WC predicts that hexagonal NiIr11 (P-6m2, No. 187) has a density of electronic states g(E) within roughly 0.4 eV on either side of the Fermi level of 1.295 states/eV per atom. PBEsol predicts that Cd substituting for Mg in MgCuAl2 (Cmcm) (1 in 12) has a density of electronic states g(E) within roughly 0.4 eV on either side of the Fermi level of 0.271 states/eV per atom. vdW-DF-cx gives trigonal PtSeTe (P3m1, No. 156) (remark: doubtful) a density of electronic states g(E) within roughly 0.4 eV on either side of the Fermi level of 0.320 states/eV per atom. PBE gives BaTaO3 (Pm-3m) (remark: doubtful) a density of electronic states g(E) within roughly 0.4 eV on either side of the Fermi level of 0.266 states/eV per atom. rev-vdW-DF2 gives a v_Sc (q = 0) center in hexagonal Sc3YB8 (P6/mmm, No. 191) (simulation box of 24 atoms) a density of electronic states g(E) within roughly 0.4 eV on either side of the Fermi level of 0.277 states/eV per atom. PBE+D3 predicts that Al substituting for Ge (4-fold site) in Ge2Si3C3Sn2 (P3m1) (25% Al) has a density of electronic states g(E) within roughly 0.4 eV on either side of the Fermi level of 0.118 states/eV per atom. r2SCAN gives a F_O center in rutile-type rhodium dioxide (doped with 12.5% fluorine) (remark: doubtful: the average over energy may be far from the value at the Fermi level itself, and can even change the other way) a density of electronic states g(E) within roughly 0.4 eV on either side of the Fermi level of 0.517 states/eV per atom. LDA predicts that theta-Al2Cu (I4/mcm) has a density of electronic states g(E) within roughly 0.4 eV on either side of the Fermi level of 0.350 states/eV per atom. PBEsol gives tetragonal Al5Ni3 (P4/mmm, No. 123) a density of electronic states g(E) within roughly 0.4 eV on either side of the Fermi level of 0.319 states/eV per atom. r2SCAN predicts that a Hf_Zr (q = 0) center (site 3 of 3) in monoclinic MoZr3Hf2N6 (Pm, No. 6) (simulation box of 24 atoms) has a density of electronic states g(E) within roughly 0.4 eV on either side of the Fermi level of 0.362 states/eV per atom. revPBE gives CoNi3Si8 (Pm-3m) a density of electronic states g(E) within roughly 0.4 eV on either side of the Fermi level of 0.212 states/eV per atom. r2SCAN predicts that RhCo (P-6m2) (under +2% of biaxial strain in the (0001) plane) has a density of electronic states g(E) within roughly 0.4 eV on either side of the Fermi level of 0.840 states/eV per atom, a spin polarisation of the electronic states near the Fermi level of -43.14 % and a maximum spin magnetic moment on a single atom of 2.181 Bohr magnetons.